Computed values

In3PAs2 [P2_1], tin replacing indium (site 2 of 3), 1-in-12 replacement
functional: vdW-DF2
remark: doubtful: it includes the strain energy of another functional's geometry
energy of substitution: 0.66 eV

cadmium silicon phosphide chalcopyrite
functional: r2SCAN
formation energy from the elements: -0.28 eV/atom
expt.: formation enthalpy -108.8 kJ/mol

YLiI4 [P2/m], two-dimensional structure, 2 layers thick
functional: r2SCAN
electron affinity (EA): 3.99 eV

FrKI2 [R-3m]
functional: TPSS
average electron effective mass: 0.34 m0

ordered Sn0.5Ge0.25Si0.25 [I-42d], (110)-oriented surface, H-passivated thin film, t = 6.4 Å
functional: rev-vdW-DF2
E_vac − E_VBM: 4.78 eV

Zn3Cu2Ag [P4/mmm], neutral copper vacancy defect, 24-atom supercell, elemental reference states
functional: SevenNet-0 (machine-learned potential)
E_form: 0.42 eV

W4MoSi10 [C2/m]
functional: MACE-MPA-0 (machine-learned potential)
remark: without LO-TO splitting
highest Γ-point phonon frequency: 403 cm-1

SnSr2Ge2 [P4/mbm], neutral strontium self-interstitial, 30-site supercell
functional: r2SCAN
remark: doubtful: the cell's symmetry or starting geometry may have kept it from a lower structure
displacement d_max of the most displaced host atom: 0.757 Å